DFT results

BaYBS4 [No. 12] (cell parameters taken from BaBiBS4) was studied in DFT-PBEsol, where its hole mass (harmonic mean over directions) equals 0.883 m_e.